First-principles data

formula	functional	result
MgAl₂O₄(110) [Fd3̄m] with a BaTiO₃(112̄0) [R3m] overlayer	r2SCAN+rVV10	work of separation per unit area 2.70 J m-2; shortest distance across the interface 1.83 Å; interfacial dipole shift -0.58 eV
Cr₂AlC(0001) [P6₃/mmc] with a CoGa₃(111) [P4₂/mnm] overlayer	r2SCAN+rVV10	work of separation per unit area 4.19 J m-2; shortest distance across the interface 2.47 Å; Φ(CoGa₃) − Φ(Cr₂AlC) -0.08 eV